triclinic Ag2HgGeSe2Te2 in P1 by DFT-HSE06 (remark: doubtful: it includes the strain energy of another functional's geometry) -> energy relative to the Fmm2 order 46.67 meV/atom
In2AlP2As in Cm by DFT-r2SCAN -> density 4.418 g/cm³, mean distance to the nearest neighbour 2.450 Å, lattice constant a 13.65 Å, lattice constant b 4.107 Å, lattice constant c 5.826 Å, β of the conventional cell 115.1 °
monoclinic Ti7Fe4Co2 in C2/m, under 12 GPa by DFT-PBEsol -> density of states within about 0.4 eV of the Fermi level 1.186 states/eV per atom, spin polarisation near the Fermi level -6.65 %, largest spin moment on one atom 0.525 μB
orthorhombic ZrNbRu2Co2 in Imm2, at the lattice parameters of TiNbRu2Co2 by DFT-HSE06 -> calculated band gap 0.00 eV